{"formula": "Ag2SiS3", "sg": "Cc", "case": "-2% uniaxial strain along [010]", "xc": "MS0", "volume [Å³ per atom]": 21.2}
{"formula": "trichloroborane (BCl3)", "sg": "P63/m", "case": "4 GPa", "xc": "PET-OMat-S+D3(BJ) (machine-learned potential)", "remark": "without LO-TO splitting", "highest zone-center phonon [cm⁻¹]": 933}